Computed values

| Crystal | Symmetry | Case | Theory | Result | measured |
|---|---|---|---|---|---|
| Cd3ZnTe4 | I-42m | temperature: 300, bands: hse06, carriers: electrons, doping: 19 | strained cells' stresses (r2SCAN+rVV10) | longitudinal elastic constant cl (input to AMSET) 66 GPa | - |
| CsVTeO6 | C2 | - | HSE06 | enthalpy of formation -1.71 eV/atom | - |
| AcCrS3 | R-3c, No. 167 | - | r2SCAN+rVV10 | electron effective mass for density of states calculations 3.55 mₑ; electron effective mass in the lightest direction 0.59 mₑ; m*e along the heaviest axis 0.86 mₑ; energy of the next band above the CBM at the same k-point, relative to the CBM 0.42 eV; DOS effective mass md* for holes 0.35 mₑ; effective hole mass mh* along the direction of smallest mass 0.35 mₑ | - |
| CsCuMgTe2 | I-4m2 | - | r2SCAN+rVV10 | cell volume per atom 30.9 Å³ per atom | - |
| Pt2CuSi | P4/mmm, No. 123 | - | r2SCAN | cell volume per atom 13.7 Å³ per atom | - |
| Li2CaTe2 | P-3m1 | - | r2SCAN | enthalpy of formation -1.49 eV/atom | - |
| MgAs2O6 | P-31m, No. 162 | - | the Bethe-Salpeter equation (on r2SCAN's bands) | Eb^BSE (lowest singlet exciton) 0.478 eV; energy offset ΔE of the lowest optically bright exciton from the lowest singlet state 0.000 meV; total oscillator strength per unit volume of the lowest-energy bright exciton 0.48 per nm³; oscillator strength f of the lowest-energy bright exciton, maximized over light polarization 1.4 per nm³; singlet–triplet energy gap ΔEST 283.2 meV | - |
| TiSiN2F | R3m | - | r2SCAN+rVV10 | enthalpy of formation -1.91 eV/atom | - |
| AuSiBi | P213, No. 198 | - | r2SCAN, intrinsic part, bands filled at 300 K | spin Hall conductivity (r2SCAN) 340 ħ/e S/cm; σSH (r2SCAN, spin ∥ spin current) 164 ħ/e S/cm | - |
| CuPaCl6 | R-3, No. 148 | - | r2SCAN, from the elastic constants | polycrystalline P-wave velocity VP 2.74 km s⁻¹; polycrystalline transverse sound velocity 1.56 km s⁻¹; Debye temperature θD calculated from elastic constants 171 K | - |
| HfTiInC | P63mc, No. 186 | - | r2SCAN+rVV10, from the optical spectrum | plasma frequency of the conduction electrons 3.83 eV | - |
| PtSiS | Pbca, No. 61 | - | Boltzmann equation in r2SCAN | off-diagonal share of the lattice thermal conductivity at room temperature from r2SCAN Boltzmann transport 0.0 %; directionally averaged lattice contribution to the thermal conductivity at room temperature (DFT, r2SCAN) 29.3 W m-1 K-1; κph anisotropy ratio (max/min, 300 K, r2SCAN-BTE) 2.06; smallest eigenvalue of the κL tensor at room temperature (r2SCAN-BTE) 18.13 W m-1 K-1; r2SCAN Boltzmann-equation mean phonon linewidth relative to frequency at room temperature 0.3 % | - |
| ZnTe | P-3m1, No. 164 | - | r2SCAN+rVV10 | computed electronic band gap 1.25 eV | ZnTe (cubic, F-43m): band gap 2.25 eV (300 K) |
| Re2O3NF2 | Pmmm, No. 47 | - | r2SCAN+rVV10, for the best-conducting or the mean polarisation | energy of the lowest-lying plasmon mode for the most conducting or the mean polarization 2.10 eV | - |
| Zr2RuCu | Fm-3m, No. 225 | - | r2SCAN | cell volume per atom 17.4 Å³ per atom | - |
| Ca2ZrTiO6 | R3 | - | an optimally tuned hybrid with spin-orbit coupling | computed electronic band gap 5.56 eV | - |